{"compound": "decomposition of surface-bound Ru(CH3NC(CH3)NCH2) to adsorbed Ru and adsorbed CH3NC(CH3)NCH2 on ruthenium (10-11)", "method": "RPBE//rev-vdW-DF2", "remark": "this method puts whole depositions too far uphill", "ΔEr (each adsorbed species calculated separately) [eV]": -0.20}
{"compound": "the gas-phase dissociative electron attachment e⁻ + ZnH(SiH3) → ZnH⁻ + SiH3", "method": "r²SCAN-D4//ωB97X-D3(BJ)", "remark": "not checked against measurements", "thermodynamic threshold (T = 0 K) [eV]": 2.03}
{"compound": "amorphous InGaZnO4 (cooled at 3 K/ps)", "system": "O atom (bonded to 1 In and 2 Ga; 3.66 Å from the defect) at interstitial H (charge -1; as H on metal; nearest metals Zn at 1.8 Å, Zn at 2.0 Å, Ga at 2.0 Å, Ga at 2.8 Å and Zn at 3.1 Å)", "method": "r²SCAN", "remark": "not checked against measurements; a learned potential made the glass; usually not the lowest form at this charge; without the cell's charged background, about 0.2 eV higher per unit of positive charge; with the core hole its sign may differ", "initial-state chemical shift of the O 1s binding energy from its mean in the defect-free film [eV]": -0.05, "initial-state chemical shift of the O 1s XPS binding energy from the same atom's defect-free value [eV]": -0.07}
{"compound": "the gas-phase dissociative ionization e⁻ + Pt(CO)2(PF3) → Pt(CO)(PF3)⁺ + CO + 2 e⁻", "method": "ωB97M-V//ωB97X-D3(BJ)", "remark": "not checked against measurements; far from the other functionals", "thermodynamic threshold (T = 0 K) [eV]": 9.54}
{"compound": "amorphous InGaZnO_x (In/Ga/Zn molar ratio 1/3/2)", "system": "O atom (bonded to 1 In and 2 Ga; 3.41 Å from the defect) at an O vacancy holding one H (charge +1; as H on metal; the missing O was bonded to 2 In, 1 Ga and 1 Zn; nearest metals Ga at 1.7 Å, In at 2.1 Å, In at 2.6 Å, Zn at 2.6 Å and Ga at 3.7 Å)", "method": "HSE06 on r²SCAN geometries", "remark": "such values missed their lab check; a learned potential made the glass", "nuclear quadrupole coupling constant C_Q of ¹⁷O [MHz]": 5.31}
{"compound": "amorphous Ga-Zn mixed oxide with a molar Ga-to-Zn ratio of 1:5", "system": "O atom (bonded to 4 Zn; 2.94 Å from the defect) at an O vacancy holding one H (charge +1; as H on metal; the missing O was bonded to 4 Zn; nearest metals Zn at 1.7 Å, Zn at 2.1 Å, Zn at 2.8 Å, Zn at 3.2 Å and Zn at 3.6 Å)", "method": "r²SCAN", "remark": "such values missed their lab check; a learned potential made the glass; includes a lasting rearrangement of the glass", "nuclear quadrupole coupling constant C_Q of ¹⁷O [MHz]": -2.04, "asymmetry parameter of the nuclear quadrupole interaction": 0.83}
{"compound": "H interstitial in amorphous In-Ga-Zn-O (In:Ga:Zn = 4:2:3)", "system": "total charge 0, r(H–Zn) = 1.80 Å, r(H–In) = 2.04 Å, r(H···O) = 2.31 Å to the nearest O", "method": "r²SCAN", "remark": "a learned potential made the glass", "Bader charge of the hydrogen atom [e]": -0.25}
{"compound": "α-quartz SiO2", "system": "Ge_Si–N_O complex, charge -1, atom: O with 1 Si at 1.60 Å and 1 Ge at 1.79 Å, 1.8 Å from the defect", "method": "HSE06 ΔSCF on r²SCAN geometries", "remark": "such values missed their lab check", "O 1s binding energy shift with respect to the pristine bulk [eV]": -1.77}
{"compound": "clean amorphous Al2O3 surface", "system": "F atom (bonded to H, and to Al of the surface; donating an H bond to O) of intact adsorbed HF, adsorbate coverage of 0.90 per nm²", "method": "HSE06 ΔSCF on r²SCAN+rVV10 geometries", "remark": "its lab check passed, but had no case like this; one small patch, and a learned potential made the glass; at best metastable, as a reacted form is lower", "F 1s core-electron binding energy (CEBE) from the adsorbate-free substrate's vacuum level on a scale anchored to one measured line [eV]": 692.50}
{"compound": "CH2NH* → CHNH* + H* on Co(0001)", "method": "RPBE//rev-vdW-DF2", "remark": "not checked against measurements", "ΔEr (each adsorbed species calculated separately) [eV]": -0.19}
{"compound": "parallel bilayer of SnS2 on GaSe in AbbA AbC stacking", "system": "bottom-up stacking notation, uppercase anions, strained into a commensurate 1×1 cell", "method": "optB86b-vdW", "remark": "not checked against measurements; sensitive to the choice of valence shells", "relative energy (AbbA BcA stacking taken as zero) [meV per unit cell]": 78.77, "interlayer spacing d (between the facing atomic planes) [Å]": 3.755}
{"compound": "MoO(OH)Cl2* + H* → MoOCl2* + H2O* on Mo(110)", "method": "optB88-vdW//rev-vdW-DF2", "remark": "this method puts whole depositions too far uphill", "ΔEr (each adsorbed species calculated separately) [eV]": 1.17}
{"compound": "incorporated water (one molecule, as H2O or two hydroxyls) in amorphous In-Ga-Zn-O with [In]:[Ga]:[Zn] = 1:1:2", "system": "at a site beside a void where it rests at charge 0 as two hydroxyls, with O bonded to Ga at 1.91 Å, In at 2.13 Å, and O bonded to Zn at 1.98 Å, In at 2.21 Å", "method": "HSE06 (relaxed in HSE06)", "remark": "a learned potential made the glass; not checked against measurements, and a related check on crystals missed; one site in one model; includes a lasting rearrangement of the glass", "energy difference ΔE (two hydroxyls minus intact molecule) [eV]": -0.27}
{"compound": "layered hexagonal (held flat) GaN with Sc on 16.7% of the cation sites, with the dopants filling adjacent basal planes in turn", "system": "stress-free, Ga40Sc8N48 cell", "method": "HSE06 on r²SCAN+rVV10 geometries", "remark": "not checked against measurements", "ΔE relative to wurtzite [meV per formula unit]": 366.1}
{"compound": "removal of one hydrogen atom from a free CH3CF=CH2 molecule to leave CH3CFCH", "system": "parent molecule: 2-fluoropropene", "method": "ωB97M-V//ωB97X-D3(BJ)", "remark": "not checked against measurements", "dissociation energy at 0 K [eV]": 4.92}
{"compound": "diamond cubic Si", "space_group": "Fd-3m", "system": "Au_Si–H_i complex, charge state 0, Cs symmetry", "method": "RPBE at r²SCAN's lattice", "remark": "the ground state's spin is unsure", "d(H–Si) at the defect (64-atom host supercell, 1 k-point) [Å]": 1.695}